First-principles data

- B2 MgTl, r2SCAN structure: r2SCAN + spin-orbit coupling + Boltzmann transport with a constant mean free path (remark: the same calculation in r2SCAN missed its lab check) weak-field ordinary Hall coefficient at 295 K -0.622 ×10⁻¹⁰ m³/C
- ScRuGe [P-62m, no. 189], r2SCAN structure: r2SCAN + spin-orbit coupling + Boltzmann transport with a constant relaxation time (remark: the same calculation in r2SCAN missed its lab check on Hall coefficients for a constant mean free path; the mean Hall coefficient's sign depends on the scattering that is assumed; so anisotropic that a polycrystal's value can lie far from the mean; numerically unsure, as it hardly conducts in one direction) low-field ordinary Hall constant at 295 K for a field applied along the a direction (positive if hole-like) 2.18 ×10⁻¹⁰ m³/C, ordinary part of the weak-field Hall coefficient at 295 K for H//c (R_H < 0 if electron-like) 42.6 ×10⁻¹⁰ m³/C, 295 K ordinary Hall coeff. (low field, avg. over directions, − for electrons, + for holes) 15.7 ×10⁻¹⁰ m³/C
- fluorite-type NbH2 [Fm-3m], r2SCAN structure: PBEsol + Boltzmann transport with a constant mean free path (remark: the same calculation in r2SCAN missed its lab check) weak-field ordinary Hall coefficient at 295 K -1.34 ×10⁻¹⁰ m³/C
- HfNi3 [P63/mmc]: r2SCAN + Boltzmann transport with electron-phonon scattering (remark: this method missed its lab check on Hall coefficients for a constant mean free path; so anisotropic that a polycrystal's value can lie far from the mean) low-field ordinary Hall constant at 295 K for a field applied along the a direction (positive if hole-like) 29.4 ×10⁻¹⁰ m³/C, ordinary part of the weak-field Hall coefficient at 295 K for H//c (R_H < 0 if electron-like) 68.8 ×10⁻¹⁰ m³/C, 295 K ordinary Hall coeff. (low field, avg. over directions, − for electrons, + for holes) 42.5 ×10⁻¹⁰ m³/C, phonon-limited μ_H at 295 K (from directional averages) 240 cm²/Vs